Formula; Space group; Case; Theory; Remark; Result
molybdenum hemicarbide (Mo2C); Pbcn, No. 60; vacancy-mediated Mn diffusion, replacing molybdenum, paired with a molybdenum vacancy, with a < c < b; PBEsol on r²SCAN geometries; -; Mn magnetic moment in the lowest-energy configuration 2.06 μB
zirconium(IV) carbide (ZrC); Fm-3m, No. 225; vacancy-mediated Mn diffusion, substitutional on the C site, paired with V_C; DFT-r2SCAN; -; "Mn magnetic moment in the lowest-energy configuration 2.99 μB; relaxation volume Ω_rel of the lowest-energy state 13.3 Å^3; nearest manganese-zirconium separation in the lowest-energy state 2.27 Å; nearest manganese-carbon separation in the lowest-energy state 2.39 Å"
vanadium aluminium carbide (V2AlC); P63/mmc, No. 194; vacancy-mediated Mn diffusion, substitutional on the Al site, paired with V_Al; DFT-r2SCAN; -; "magnetic moment of Mn at the transition state 3.56 μB; saddle-point relaxation volume 1.6 Å^3; minimum Mn-Al distance at the transition state 2.47 Å; minimum Mn-V distance at the transition state 2.48 Å"
molybdenum monophosphide (MoP); P-6m2, No. 187; vacancy-mediated Mn diffusion, substitutional on the Mo site, paired with V_Mo; optB86b-vdW on r²SCAN geometries; -; Mn magnetic moment in the lowest-energy configuration 2.08 μB
tantalum diboride (TaB2); P6/mmm, No. 191; vacancy-mediated Mn diffusion, substitutional on the Ta site, paired with V_Ta; PBEsol on r²SCAN geometries; -; magnetic moment of Mn at the transition state 1.06 μB
Ru; P63/mmc; solute Mn on the (0001) surface, unreconstructed, with the A step (close-packed, with a square microfacet), on the vicinal (01-19) surface with terraces 10.5 Å wide on average, between A and B steps in turn, one Mn per 8.1 Å of step, with Mn in place of a top-layer Ru atom at the step's foot; r²SCAN+rVV10 on rescaled PBEsol geometries; this functional magnetizes the slab; magnetic moment on the Mn atom 3.6 μB